Simulation summary

Formula; Case; Theory; Remark; Diffusion activation energy of the defect (charge state +1, 100–400 °C) [eV]; log10 D0 (cm²/s), q = +1, 100–400 °C
interstitial H in amorphous InGaZnO4; 168-atom sample no. 8; DD-PBE0 + transition-state theory with r²SCAN prefactors; "a learned potential made the glass; the activation energy is too high, to judge by measurements; corrected for the glass's own relaxation"; 1.31; -1.9